hydroxylated anatase TiO2(001), with 4.7 terminal OH per nm², reaction OH* + H2S → SH* + H2O (surface group's replacement), 1.28 nm² cell | r²SCAN+rVV10 (remark: not checked against measurements) | activation energy from the adsorbed state: 0.70 eV | ΔE<sub>TS</sub> with reactants at infinite separation as reference: 0.24 eV | reverse activation energy from the adsorbed products: 0.27 eV | overall reaction barrier, maximum energy rise from any state to a subsequent state, including product desorption: 1.08 eV
SiO<sub>2</sub>(101) (α-cristobalite, 4.9 single silanols/nm²), reaction O-AlMeCl* + N2H4 → O-AlCl(NHNH2)* + CH4 (co-reactant's ligand exchange; following O-H* + AlMe2Cl → O-AlMeCl* + CH4; the grafted Al is bonded to one O and one OH of the surface), slab area 1.63 nm² per cell | RPBE//r²SCAN+rVV10 (remark: r2SCAN+rVV10 missed its lab check on barriers; a lower path may exist) | activation energy from the adsorbed state: 1.31 eV | saddle-point energy relative to the reactant asymptote: 0.44 eV | reverse activation energy relative to the adsorbed products: 1.01 eV